Compound; Symmetry; Case; Functional; Remark; Result
Ag2HgSnS2Se2; Fmm2; As incorporated on the S sublattice, 25% As; PBEsol; doubtful; "net spin magnetic moment per cell 0.070 μB; maximum spin magnetic moment on a single atom 0.015 μB"
Al3PAs2(100) surface; C2; 17.8 Å film; optPBE-vdW; -; ionization potential (IP) 5.6 eV
TlCl; Fm-3m; Mg substituting for Tl, 1 in 16; LDA; -; substitutional energy -0.7 eV
NbW4CN4; P3m1; B incorporated on the N sublattice (site 2 of 4), 1 in 16; r²SCAN+D3(BJ)-ATM; -; D(E) averaged from about 0.4 eV below to about 0.4 eV above E_F 0.355 states/eV per atom
Au3SnBiSb; Cmcm; -; r²SCAN+SOC; doubtful: it includes the strain energy of another functional's geometry; Au3SnSb2–Au3SnBi2 mixing energy (I4/mmm endmembers as reference) 3.922 meV/atom
Rh2B; -; (001)-oriented slab, about 8 Å thick, with Pd for the outermost Rh; r²SCAN; -; D(E) averaged from about 0.2 eV below to about 0.2 eV above E_F 0.666 states/eV per atom
Sc2Pt3Al; R-3m; Hf incorporated on the Sc sublattice, 25% Hf; PBEsol; -; D(E) averaged from about 0.4 eV below to about 0.4 eV above E_F 0.602 states/eV per atom
Ta3RhCo8; P2/m; Sc substituting for Ta (next to 12 Co), 1 in 6; HSE06; -; substitutional energy 0.5 eV
Ga7P4As2Sb; R3m; In substituting for Ga (site 3 of 7), 1 in 21; PET-OMAD-S (machine-learned potential); -; substitutional energy 0.4 eV
Zn3Cd5S8; Cm; -; PBEsol; -; mean atomic volume 23 Å^3/atom
Sr2SbSnP(010) surface; P21/m; 17.6 Å film; HSE06; -; "mean nearest-neighbour distance 2.786 Å; geometric slab thickness excluding atomic radii 16.38 Å; shortest interatomic distance 2.405 Å"
TiVCrMn(110) surface; P4mm; 4.1 Å film; r²SCAN; doubtful: the cells may be in different spin or electronic states, so their differences needn't come from the stated change; D(E) averaged from about 0.2 eV below to about 0.2 eV above E_F 1.272 states/eV per atom
YRu4P2; P42/mnm; Cu incorporated on the Ru sublattice, 1 in 16; HSE12; -; D(E) averaged from about 0.4 eV below to about 0.4 eV above E_F 0.396 states/eV per atom
CsBC4N4; C2/c; Cd incorporated on the B sublattice, 1 in 4; AM05; doubtful: it includes the strain energy of another functional's geometry; substitutional energy 5.2 eV
Al2C; P63/mmc; -; vdW-DF3-opt2; -; D(E) averaged from about 0.4 eV below to about 0.4 eV above E_F 0.053 states/eV per atom
Pt2Pd(110) surface; I4/mmm; 5.9 Å film; HSE06; doubtful: it includes the strain energy of another functional's geometry; specific surface energy 1.9 J/m2
6R-TaS2; R3m; Sn incorporated on the Ta sublattice (site 2 of 2), 1 in 8; OFR2; -; D(E) averaged from about 0.4 eV below to about 0.4 eV above E_F 0.439 states/eV per atom
CaSn2S5; Pmmn; freestanding sheet, 2 layers; N12; -; ionization potential (IP) 6.2 eV
MnFeCo2; I-4m2; Ni incorporated on the Co sublattice (site 2 of 2), 25% Ni; PBEsol+DMFT; -; "largest screened d-shell local moment in the paramagnetic phase 1.740 μB; max. d-shell μ_inst 2.615 μB"
SrCa2Au; P4mm; (110) surface, 8.0 Å film; r²SCAN; -; D(E) averaged from about 0.2 eV below to about 0.2 eV above E_F 0.903 states/eV per atom
Li2TiF6; P-31m; O incorporated on the F sublattice, 2.78% O; HSE06; doubtful; calculated max. energy gap near E_F 3.597 eV
Sr2CoPtO6(100) surface; I4/m; 10.5 Å film; PBEsol; -; "mean nearest-neighbour distance 2.000 Å; geometric slab thickness excluding atomic radii 10.04 Å; shortest interatomic distance 1.662 Å"
CaIrP; P213; Au incorporated on the Ir sublattice, 1 in 8; AM05; -; D(E) averaged from about 0.4 eV below to about 0.4 eV above E_F 0.316 states/eV per atom
LaRhGa3; I4mm; -; HSE06; -; D(E) averaged from about 0.4 eV below to about 0.4 eV above E_F 0.468 states/eV per atom
SrHSBr; P63mc; (11-20) surface, 4.7 Å film; r²SCAN; -; specific surface energy 0.3 J/m2
Nb4RhPt3(110) surface; P4/mmm; 7.9 Å film; PBEsol; -; work function 4.6 eV
Au5Zn2Ga2; C2/m; -; PBEsol; -; D(E) averaged from about 0.2 eV below to about 0.2 eV above E_F 0.284 states/eV per atom
SrCaRhAgN; Pmmm; -; LDA; -; "D(E) averaged from about 0.4 eV below to about 0.4 eV above E_F 0.367 states/eV per atom; shear modulus (VRH average) 44.52 GPa; modulus of elasticity (Hill average) 114.7 GPa; Ca2RhAgN–Sr2RhAgN mixing energy (P4/mmm endmembers as reference) 16.79 meV/atom; ν (Hill average) 0.288; longitudinal acoustic velocity (polycrystalline average) 4.966 km s⁻¹"
Hf2Sn3S9Se; Cm; sheet, 1 layer; HSE06+D3(BJ); -; conduction band minimum below the vacuum level 5.1 eV
A15 Ti3Ir; Pm-3n; -; mBEEF; -; D(E) averaged from about 0.4 eV below to about 0.4 eV above E_F 1.281 states/eV per atom
HfTaGe; I4/mmm; Zr substituting for Hf, 25% Zr; PBEsol; -; D(E) averaged from about 0.4 eV below to about 0.4 eV above E_F 0.479 states/eV per atom
ZnBi2F12; -; neutral F monovacancy (site 1 of 6) in a sheet, 30-atom cell; PBEsol; doubtful; work function 8.3 eV